crystal & symmetry & case & method & remark & result \\
\hline
Al$_6$Cu$_3$Sr$_2$ & - & thin (10$\bar{1}$0)-oriented layer, ~13 Å thick, indexed on the ordered crystal's axes & GGA-PBEsol & - & lattice constant a 4.155 Å; lattice constant b 7.718 Å; mean distance to the nearest neighbour 2.576 Å; height between the outermost atoms 11.20 Å \\
C$_6$Cr$_{23}$ & Fm$\bar{3}$m, no. 225 & Re$_{Cr}$ (12-fold site), 1-in-23 replacement & MS-B86bl & - & density of states within about 0.4 eV of the Fermi level 0.787 states/eV per atom \\
AlBiO$_3$ & - & thin (001)-oriented layer, thickness ≈ 10 Å, indices referred to the ordered cell, Ga substituted for the outermost Bi & DFT-LDA & - & electron affinity 4.00 eV \\
AlS$_2$Sn(100) slab & I4/mcm, no. 140 & t$_{film}$ = 15.6 Å & r²SCAN & doubtful & work function 4.45 eV \\
Na$_2$TiF$_6$ (sodium hexafluorotitanate) & P$\bar{3}$1m, no. 162 & S$_{F}$, 1-in-18 replacement & GGA-PBEsol & - & calculated gap between filled and empty levels 0.546 eV \\
O$_3$TiV(100) slab & P2$_1$/m, no. 11 & t$_{film}$ = 9.1 Å & GGA-PBEsol & - & magnetic moment 0.09 μB/atom \\
FrLi2As & Pmmn & - & TM & doubtful & hole mass (harmonic mean over directions) 0.369 m_e \\
Ba$_4$Bi$_5$Sn$_2$ & P$\bar{1}$, no. 2 & neutral V$_{Sn}$, supercell size: 33 atoms & GGA-PBEsol & - & mean outward shift of the defect site's first shell of neighbours -0.212 Å; largest shift of a host atom 0.335 Å \\
CuGdO$_2$ & - & thin (11$\bar{2}$0)-oriented layer, thickness ≈ 7 Å, indices referred to the ordered cell, Ga substituted for the outermost Gd & r²SCAN & - & largest spin moment on one atom 6.921 μB \\
Ba$_2$Ga$_3$Ge & P6/mmm, no. 191 & - & HISS+SOC & - & volume 28.2 Å³/atom \\
Pd$_4$Sb$_4$Zr$_3$ & P1, no. 1 & neutral V$_{Sb}$ (site 3 of 4), supercell size: 33 atoms & r²SCAN & - & mean outward shift of the defect site's first shell of neighbours -0.137 Å; largest shift of a host atom 0.235 Å \\
Co2Ni2CuRu2 & Pm & - & SevenNet-0 (machine-learned potential) & - & shear modulus (Hill average) 49.72 GPa; Young's modulus (Hill average) 138.9 GPa; highest zone-centre vibration of the computed cell 297.4 cm⁻¹; energy of mixing from Co2Ni2Cu3 and Co2Ni2Ru3 in the R3m structure 37.83 meV/atom; Poisson's ratio (Hill average) 0.397; longitudinal speed of sound in a polycrystal 5.393 km/s \\